## aqueous half-reaction [PtCl(OH)5]²⁻ + 2 H⁺ + 2 e⁻ → [PtCl(OH)3]²⁻ + 2 H2O
PBE0-D3(BJ)/SMD//B3LYP-D4 with 12 explicit outer waters results
remark: the method's mean absolute error on like measurements is 0.19 V
standard electrode potential relative to the standard hydrogen electrode (SHE): 0.89 V

## the aqueous half-reaction [PtCl(OH)3(H2O)2] + 2 e⁻ ⇌ [PtCl(OH)3]²⁻ + 2 H2O
LC-ωPBE-D3(BJ)/SMD//B3LYP-D4 with no outer waters and a literature proton hydration energy results
remark: the same calculation in ωB97M-V/SMD missed its lab check; the method's mean absolute error on like measurements is 0.44 V
standard electrode potential relative to the standard hydrogen electrode (SHE): 0.49 V

## the aqueous half-reaction [TiF(OH)4(H2O)]⁻ + e⁻ ⇌ [TiF(OH)4]²⁻ + H2O
PBE0-D3(BJ)/SMD//B3LYP-D4 with 12 explicit outer waters results
remark: the method's mean absolute error on like measurements is 0.19 V
standard electrode potential relative to the standard hydrogen electrode (SHE): -0.94 V

## aqueous half-reaction [WOF3(OH)(H2O)] + e⁻ ⇌ [WOF3(OH)(H2O)]⁻
ωB97M-V/SMD//B3LYP-D4 with 12 explicit outer waters results
remark: the method's mean absolute error on like measurements is 0.19 V
standard electrode potential relative to the standard hydrogen electrode (SHE): -0.28 V

## aqueous half-reaction [TiOF(H2O)4]⁺ + e⁻ ⇌ [TiF(OH)2(H2O)3]
ωB97M-V/C-PCM//B3LYP-D4 with no outer waters and a literature proton hydration energy results
remark: the same calculation in ωB97M-V/SMD missed its lab check
standard electrode potential relative to the standard hydrogen electrode (SHE): -0.05 V

## the aqueous half-reaction [TiF5(H2O)]⁻ + e⁻ ⇌ [TiF5(H2O)]²⁻
LC-ωPBE-D3(BJ)/SMD//B3LYP-D4 with no outer waters and a literature proton hydration energy results
remark: the same calculation in ωB97M-V/SMD missed its lab check; the method's mean absolute error on like measurements is 0.44 V
standard electrode potential relative to the standard hydrogen electrode (SHE): -1.00 V

## aqueous redox couple [WOF(OH)3]⁻/[WF(OH)4(H2O)]⁻, written as [WOF(OH)3]⁻ + H2O + H⁺ + e⁻ ⇌ [WF(OH)4(H2O)]⁻
ωB97M-V/SMD//B3LYP-D4 with no outer waters results
remark: this method missed its lab check; the method's mean absolute error on like measurements is 0.49 V
standard electrode potential relative to the standard hydrogen electrode (SHE): -1.18 V

## the aqueous half-reaction [CuF4(H2O)2]⁻ + e⁻ ⇌ [CuF4]²⁻ + 2 H2O
LC-ωPBE-D3(BJ)/SMD//B3LYP-D4 with no outer waters and a literature proton hydration energy results
remark: the same calculation in ωB97M-V/SMD missed its lab check; the method's mean absolute error on like measurements is 0.44 V
standard electrode potential relative to the standard hydrogen electrode (SHE): 2.31 V

## reduction half-reaction [Ru(HO2)3(H2O)3]⁺ + e⁻ → [Ru(HO2)3(H2O)3] in water, ligand, in any protonation state: peroxide
ωB97M-V/SMD//B3LYP-D4 with 12 explicit outer waters results
remark: the method's mean absolute error on like measurements is 0.19 V
standard electrode potential relative to the standard hydrogen electrode (SHE): 0.97 V

## electrode half-reaction [TiF3(OH)(H2O)2] + H⁺ + e⁻ = [TiF3(H2O)3] in water
r2SCAN-D4/SMD//B3LYP-D4 with 12 explicit outer waters results
remark: the method's mean absolute error on like measurements is 0.30 V
standard electrode potential relative to the standard hydrogen electrode (SHE): -0.48 V

## aqueous [SnCl2(OH)2(H2O)2] + 2 H⁺ + 2 e⁻ ⇌ [SnCl2(H2O)] + 3 H2O
ωB97M-V/SMD//B3LYP-D4 with 12 explicit outer waters results
remark: the method's mean absolute error on like measurements is 0.19 V
standard electrode potential relative to the standard hydrogen electrode (SHE): 0.19 V

## the aqueous half-reaction [GeF2(OH)4]²⁻ + 2 H⁺ + 2 e⁻ ⇌ [GeOF2]²⁻ + 3 H2O
ωB97M-V/C-PCM//B3LYP-D4 with no outer waters results
remark: the same calculation in ωB97M-V/SMD missed its lab check
standard electrode potential relative to the standard hydrogen electrode (SHE): -0.48 V

## the aqueous half-reaction [VOF5]²⁻ + H⁺ + e⁻ ⇌ [VF5(OH)]²⁻
PBE0-D3(BJ)/SMD//B3LYP-D4 with no outer waters results
remark: the same calculation in ωB97M-V/SMD missed its lab check; the method's mean absolute error on like measurements is 0.38 V
standard electrode potential relative to the standard hydrogen electrode (SHE): 0.96 V

## aqueous half-reaction [Cu(C4H5NO4)(H2O)2] + e⁻ ⇌ [Cu(C4H5NO4)(H2O)]⁻ + H2O, ligand, in any protonation state: L-aspartate
r2SCAN-D4/SMD//B3LYP-D4 with 12 explicit outer waters results
remark: the method's mean absolute error on like measurements is 0.30 V
standard electrode potential relative to the standard hydrogen electrode (SHE): -0.23 V

## cathodic reaction of [GeF2(OH)3]⁻ with 2 H⁺ and 2 e⁻ to give [GeF2(OH)]⁻ and 2 H2O in aqueous media
LC-ωPBE-D3(BJ)/SMD//B3LYP-D4 with no outer waters results
remark: the same calculation in ωB97M-V/SMD missed its lab check; the method's mean absolute error on like measurements is 0.44 V
standard electrode potential relative to the standard hydrogen electrode (SHE): -0.23 V

## cathodic reaction of [GeF3(OH)2]⁻ with 2 H⁺ and 2 e⁻ to give [GeF3]⁻ and 2 H2O in aqueous media
ωB97M-V/C-PCM//B3LYP-D4 with no outer waters results
remark: the same calculation in ωB97M-V/SMD missed its lab check
standard electrode potential relative to the standard hydrogen electrode (SHE): -0.06 V